DFT results

compound, space group, system, experiment, functional, remark, E_surf [J m⁻²]
ordered Zr₀.₅Ti₀.₅N, P4/mmm, "(110)-oriented surface, film thickness 8.9 Å", -, GGA-PBE, -, 1.25
AgInAsI, R3m, "(11-20) surface, 8.6 Å film", -, GGA-PBE, doubtful: it includes the strain energy of another functional's geometry, 0.20
rutile-type CaBr₂, -, "(001)-oriented surface, film thickness 8.8 Å", -, r²SCAN, -, 0.34
InCuSe₂, R3m, "(11-20)-oriented surface, film thickness 6.1 Å", -, GGA-PBE, -, 0.30
AlGa₂PAs₂, I-4m2, "(100)-oriented surface, film thickness 7.9 Å", -, GGA-PBE, doubtful: it includes the strain energy of another functional's geometry, 0.69
WVCN, R3m, "(11-20)-oriented surface, film thickness 4.6 Å", -, GGA-PBE, -, 2.35
low cristobalite (SiO₂), -, "(001)-oriented surface, film thickness 5.3 Å", "SiO2 (amorphous): mean surface energy = 0.259 J/m² (296 K, surface enthalpy, dried precipitated silica gel, heat of solution calorimetry)", GGA-PBE, -, 1.89
ordered Sc₀.₆In₀.₂Al₀.₂N, I4mm, "(110)-oriented surface, film thickness 6.7 Å", -, SevenNet-l3i5 (machine-learned potential), -, 0.82